Computed values

triclinic NaBH₃ in P-1, neutral H vacancy (VH) (site 3 of 3), supercell of 60 atoms | r2SCAN meta-GGA | theoretical maximum bandgap in the neighbourhood of the Fermi energy 2.062 eV | theoretical occupied-unoccupied gap 2.062 eV
rhombohedral Na₂TlSbI₆ in R3 | DFT (PBEsol) | theoretical maximum bandgap in the neighbourhood of the Fermi energy 1.743 eV | theoretical occupied-unoccupied gap 1.743 eV
NaLa2FeO6 in R-3 | DD-r²SCANH | theoretical maximum bandgap in the neighbourhood of the Fermi energy 2.884 eV | theoretical occupied-unoccupied gap 2.884 eV | max. atomic spin moment ms 2.730 μB
triclinic NaGa₅S₉ in P1, near configuration | DFT (PBEsol) | theoretical maximum bandgap in the neighbourhood of the Fermi energy 1.044 eV | theoretical occupied-unoccupied gap 1.044 eV
reidite (ZrSiO₄) in I4₁/a, vanadium atom occupying a Si lattice site, 1 of 4 replaced | r²SCAN+D3(BJ)-ATM (remark: doubtful) | theoretical maximum bandgap in the neighbourhood of the Fermi energy 1.831 eV; vs measured: undoped ZrSiO4 (amorphous): band gap 6.0 eV
trigonal Cd₅ZnS₄Se₂ in P3m1, neutral S vacancy (VS) (site 1 of 4), supercell of 36 atoms | DD-RSH-CAM | theoretical maximum bandgap in the neighbourhood of the Fermi energy 2.005 eV | theoretical occupied-unoccupied gap 2.005 eV
Li2TlAsS4 in I-42m, Pb substituting for Li, 1 in 8 | TASK | theoretical maximum bandgap in the neighbourhood of the Fermi energy 2.038 eV | theoretical occupied-unoccupied gap 0.000 eV
orthorhombic ordered Ga₀.₂₅Al₀.₇₅P₀.₇₅As₀.₂₅ in Amm2, neutral antisite P on the Al sublattice (PAl) (next to 1 As and 3 P), supercell of 32 atoms | DSH | theoretical maximum bandgap in the neighbourhood of the Fermi energy 0.755 eV | theoretical occupied-unoccupied gap 0.469 eV
rhombohedral K₅AuBi₂ in R-3m | r2SCAN meta-GGA | theoretical maximum bandgap in the neighbourhood of the Fermi energy 0.737 eV | theoretical occupied-unoccupied gap 0.737 eV
sphalerite ZnTe | DFT (PBEsol) | theoretical maximum bandgap in the neighbourhood of the Fermi energy 1.259 eV | theoretical occupied-unoccupied gap 1.259 eV; vs measured: band gap 2.26 eV (bulk)
triclinic ordered In₀.₂₅Ga₀.₅Al₀.₂₅P in P1, Ge atom occupying a P lattice site (GeP) (site 4 of 8), 1 of 16 replaced | r2SCAN meta-GGA | theoretical maximum bandgap in the neighbourhood of the Fermi energy 0.641 eV | theoretical occupied-unoccupied gap 0.000 eV
monoclinic YBiO₄ in P2/c | AM05 | theoretical maximum bandgap in the neighbourhood of the Fermi energy 3.014 eV | theoretical occupied-unoccupied gap 0.761 eV